DFT results

| crystal | symmetry | system | functional | remark | result |
|---|---|---|---|---|---|
| the gas-phase protolysis WH3F3 + H2 → WH4F2 + HF | - | - | PW6B95-D3(BJ)//ωB97X-D3(BJ) | the same calculation in ωB97M-V missed its lab check on transition metals' reaction enthalpies | enthalpy of reaction at 298 K 110.1 kJ mol⁻¹ |
| B1 MgO in which 1 Mg atoms are replaced by Ti and 2 more by Li, in 16 formula units | - | lowest-energy arrangement among those sampled, no residual stress, space group I4/mmm, pseudocubic axes a ≤ b ≤ c, single domain, 0 K, constant-strain conditions | DFT (PBEsol) | not checked against measurements; r2SCAN+rVV10 misses the rise in permittivity seen in real (Be,Mg)O films | secant permittivity along c between ±1 MV/cm 13.7; induced polarization along c at 1 MV/cm 1.13 μC cm⁻²; stored energy density ∫E dP from 0 to 1 MV/cm along c 0.56 J/cm³ |
| HfSiO4 | No. 141 | P-Ti pair (PSi–TiHf), charge 0, spin 1/2, about C2v symmetry, nucleus: O with 1 Si at 1.63 Å, 1 Ti at 2.09 Å and 1 Hf at 2.21 Å, 2.09 Å from the atom with the most spin, mean of 2 alike | HSE06 hybrid DFT | - | isotropic ¹⁷O hyperfine constant A_iso 5.49 MHz; axial component of the ¹⁷O hyperfine tensor, (A∥ − A_iso)/2 -1.24 MHz; net spin within the atom's Voronoi cell 0.014 electrons; site-projected net spin of s character (PAW sphere) -0.001 electrons; net p-electron spin within the atom's projector augmented-wave sphere -0.001 electrons |
| NH2/NH-terminated β-Si3N4(10-10) with 4.5 NH2 nm⁻² and 4.5 NH nm⁻² | - | Si atom (bonded to 4 Cl, and to 2 N of the surface) of intact adsorbed SiCl4, adsorbed at a surface density of 0.76 × 10¹⁴ per cm² | r2SCAN ΔSCF on r2SCAN+rVV10 geometries | not checked against measurements | Si 2p3/2 core-level shift with respect to Si bound to 4 Cl atoms in gaseous SiCl4 -3.32 eV; Si 2p3/2 binding-energy shift excluding final-state relaxation, relative to Si coordinated to 4 Cl in gaseous SiCl4 -1.97 eV; final-state contribution to the Si 2p3/2 core-level shift relative to Si bonded to 4 Cl in gas-phase SiCl4 -1.35 eV |
| amorphous SiO2 of low density | - | reaction Si-O + H2 → Si-H + H-O of one molecule with one Si-O bond, at the bond with the lowest transition state found | r2SCAN+rVV10 | barely checked against measurements; the glass is a bond-switching model; probably about 0.2 eV too low, to judge by coupled cluster on molecules | activation energy relative to the molecule's lowest-energy state next to the bond 2.08 eV |
| organosilicate glass (SiCOH) with one methyl group to three Si (modelled as Si30C10O55H30) | - | reaction Si-O + CH3OH → Si-OCH3 + H-O of one molecule with one Si-O bond, at one 1.62 Å bond picked as typical, with the attacked Si bonded to 4 O, and the leaving O to 2 Si at an angle of 136° to the bond | r2SCAN on r2SCAN+rVV10 geometries | the same calculation in r2SCAN+rVV10 missed its lab check on reaction energies; the glass is a bond-switching model | reaction energy relative to the gas-phase molecule and the pristine glass (negative = exothermic) 1.07 eV |
| reaction Rh(CH2CHCH2)(CO)2* → Rh(CO)2* + CH2CHCH2* on Si-terminated MnP-type RhSi(011) (axes b < a < c) precovered with 7.6 I per nm² | - | surface cell area 1.58 nm² | harmonic transition-state theory on r2SCAN+rVV10//rev-vdW-DF2 | the same calculation in rev-vdW-DF2 missed its lab check on clean surfaces' barriers; the surface itself rearranges; the layer rearranges into a higher form than its reference, and a lower one may exist; only an estimate, as no saddle converged; may be too fast, as any rise to the separated fragments isn't counted | log10 of the reactive sticking probability at 300 °C, assuming no blocking by the layer -25.8 |
| gas-phase conversion of MoO(OH)2Cl2 to MoO(OH)3Cl via protonolysis by H2O with release of HCl | - | - | PBE0-D3(BJ)//ωB97X-D3(BJ) | the same calculation in ωB97M-V missed its lab check on activation energies; the saddle lies below the separated products | activation enthalpy at 298 K relative to the separated reactants on the singlet surface 2.3 kJ mol⁻¹ |
| amorphous In-Ga-Zn-O (In:Ga:Zn = 3:1:1) | - | Zn atom (bonded to 4 O; to 3 O without the defect; 3.68 Å from the defect) at an O vacancy holding two H (charge 0; as two H on metals; the missing O was bonded to 3 In and 1 Zn; nearest metals In at 2.1 Å, In at 2.1 Å, Zn at 2.3 Å, In at 2.5 Å and Zn at 2.9 Å) | r2SCAN meta-GGA | such values missed their lab check; a learned potential made the glass | ⁶⁷Zn quadrupole coupling constant (C_Q) 38.7 MHz; asymmetry parameter of the nuclear quadrupole interaction 0.20 |
| transition state in the aqueous oxidation of the Ge-Ge bond of Ge(GeH3)3-GeH3 (a cluster model of germanium) by H2O2 with NH3 | - | 3 further explicit waters, etchant at 1 mol/L, its parts already together, one-step oxidation; at this point: 2 Ge-O bonds form, Ge-Ge breaks, O-O breaks and H transfer | B3LYP-D4/C-PCM | - | d(Ge–Ge) for the bond to the leaving group 2.605 angstrom; imaginary frequency (absolute value) 528 cm-1; germanium–oxygen separation along the forming bond 2.521 angstrom; entering group–reaction centre–leaving group angle 47 ° |
| corundum (Al2O3) | - | Au-on-Al substitution (AuAl), net charge +2 e | r2SCAN + T-matrix | not checked against measurements; the defect's scattering is probably a little low; a charged defect's resonance can depend on the cell's size | lowest resonant phonon-scattering frequency, sharp or broad, from the scattering phase shifts 4.5 THz |
| gaseous MgC12H20N2 in the saturated vapor over solid Mg2(C8H11N2)2(tBu)2 (C8H11N2 has SMILES CC(C)N=Cc1ccc[n-]1) | - | molecular solid, P-1, 1 f.u. per primitive cell | r2SCAN-D4//rev-vdW-DF2 | the same calculation in rev-vdW-DF2 missed its lab check on differences between like compounds; melting and decomposition are ignored; this method overstates metal-organics' vapor pressures, on average over tenfold | molar fraction at a saturation vapour pressure of 1 Torr 0.29 |
| bromellite (BeO) | - | F-vacancy pair (FO–VO), charge -1, atom: F with 3 Be at 1.62 to 1.75 Å, part of the defect | HSE06 ΔSCF on r2SCAN geometries | such values missed their lab check, which had only other elements | F 1s core-level shift with respect to F_O in the +1 charge state -2.05 eV |
| HfN | Fm-3m | - | RPBE on rescaled r2SCAN geometries | not checked against measurements | area-normalized bulk ballistic conductance G_bal/A along [1-10] at 300 K 1.13 ×10¹⁵ S/m² |
| MgZnO2 (Pmc21) with Nb on 3.12% of the Zn sites (6.6×10²⁰ cm⁻³) | - | ordered alloy, periodic array of neutral dopants, at the undoped r2SCAN lattice, no spin-orbit coupling | TASK on r2SCAN geometries | not checked against measurements | computed EC − EV of the undoped host 3.782 eV |
| aqueous cleavage of the Si-H bond in SiH2(SiH3)-H (Si cluster model) by HF with H3O⁺ | - | microsolvated by 3 additional H2O, c(preassociated etchant) = 1 mol/L, direct path without an adduct | B3LYP-D4/C-PCM | this method missed its lab check | free energy difference at 25 °C between the two points that fix the ωB97M-V barrier (upper minus lower) 112.4 kJ mol⁻¹ |
| monoclinic ZrO2 | P21/c | C on O's site next to Si on Zr's site, charge +3, spin 1/2, on the O site with 3 Zr at a mean 2.09 Å, about C1 symmetry, nucleus: Zr with 7 O at 2.05 to 2.46 Å, 3.21 Å from the atom with the most spin | PBEsol on HSE06 geometries | the isotropic part lacks core polarization | ⁹¹Zr dipolar hyperfine term T (A∥ = a_iso + 2T) -3.06 MHz |
| O interstitial near the amorphous HfO2/amorphous InGaZn4O7 interface | - | charge-dependent bonding (+2: 3 Hf + 1 O, -2: 4 Hf), 2.4 Å within a-HfO2 from interface 1 | HISS | one site in one model; a metastable level in HSE06; includes a wider rearrangement of the stack; the defect moves or rebonds away from this site; not converged with the cell's size; the same calculation in HSE06 missed its lab check | trap energy ET − EV for the -1/-2 transition, with respect to the a-InGaZn4O7 valence band 1.77 eV |
| reaction TiCpCl3* → TiCl3* + (Cp)* on Al-terminated Al3Ti(110) precovered with 5.0 C2H5 per nm² | - | surface cell area 1.4 nm² | harmonic transition-state theory on r2SCAN+rVV10//rev-vdW-DF2 | the same calculation in rev-vdW-DF2 missed its lab check on clean surfaces' barriers; the program warned about an electronic state; the layer rearranges into a higher form than its reference, and a lower one may exist; a lower path, on which other bonds change too, may exist; may be too fast, as any rise to the separated fragments isn't counted | 200 °C forward rate constant, log10(k/s⁻¹) -26.2; 300 °C forward rate constant, log10(k/s⁻¹) -19.2; 400 °C forward rate constant, log10(k/s⁻¹) -14.3; log10 of the reactive sticking probability at 300 °C, assuming no blocking by the layer -32.5 |
| bulk ZnTe (F-43m) in which Br substitutes for 6.25% of the Te (N_Br = 1.1×10²¹ cm⁻³) | - | periodic impurity array (q = 0), undoped r2SCAN+rVV10 latt. params., w/o SOC | HSE06 on r2SCAN geometries | not checked against measurements | host-core-aligned shift of the valence band maximum (VBM) with doping -0.128 eV; unfolded spectral weight of the valence band maximum 94 %; proportion of the VBM wavefunction residing on Br 1.2 %; shift of the conduction band minimum on doping, referenced to the host atomic cores -0.330 eV; conduction-band-edge spectral weight after doping 87 %; Br contribution to the conduction band minimum 3.8 % |
| shorted capacitor of polar (Pca21) Hf0.5Zr0.5O2 (001) on Ti-ended TiN(111) and under Ta(110) | - | 8 cation planes thick, ordered alloy, rock-salt TiN and bcc Ta strained to fit the film, abrupt single-domain model, polarization counted from cubic fluorite | TASK on r2SCAN+rVV10 geometries | not checked against measurements | shift in the average of the top and bottom electron barriers on switching the polarization from down to up 0.74 eV |
| transition state in the aqueous cleavage of the Si-O bond of Si(SiH3)3-OH (a cluster model of silicon) by water (helped by H3PO4) | - | 3 further explicit waters, etchant at 1 mol/L, direct path with no adduct; at this point: Si-O forms, Si-O breaks and 2 H transfers | B3LYP-D4/C-PCM | - | interatomic distance r(Si-O) for the bond to the departing group 1.833 angstrom; imaginary frequency (absolute value) 305 cm-1; silicon–oxygen separation along the forming bond 2.480 angstrom; entering group–reaction centre–leaving group angle 176 ° |
| asymmetric 69° grain boundary (-3 -7 5)/(3 -1 11) in L10 TiAl | - | - | PBEsol + Landauer transport | the same calculation in r2SCAN missed its lab check on pure metals' clean boundaries; without spin, though a magnetic state lies lower | ASR (area-specific resistance) 1.78 fΩ m²; average probability that an electron coming from the (-3 -7 5) grain is reflected 62.0 %; average probability that an electron coming from the (3 -1 11) grain is reflected 57.3 %; ballistic Landauer conductance per unit area 0.3350 ×10¹⁵ S/m² |
| CH3CH2O on Rh(111) with 2.5 Me-amd nm⁻² preadsorbed | - | 1.57 nm² cell, Me-amd: N,N'-dimethylacetamidinate | rev-vdW-DF2 | this method missed its lab check on clean surfaces; the clean surface's cell may differ in width | coverage-induced change in adsorption energy from the clean surface (positive if weaker) 0.06 eV |